Compound & System & Functional & Remark & Separation between the attacked Ge and the departing Ge [Å] & r(Ge_attacked–N_molecule) [Å] & N–H distance (N from the molecule, H the transferred atom) [Å] & Distance d(Ge–H) between the leaving and transferred atoms [Å] \\
\hline
amorphous phase of GeSe & reaction Ge-Ge + NH3 → Ge-NH2 + H-Ge of one molecule with one Ge-Ge bond, at one 2.5 Å bond picked for a low transition state, with the attacked Ge bonded to 4 Ge, and the leaving Ge to 3 Se and 1 Ge at angles of 92°, 93° and 148° to the bond, with the molecule beside it, before it reacts & r²SCAN+rVV10 & a learned potential made the glass & 2.56 & 2.12 & 1.03 & 3.07 \\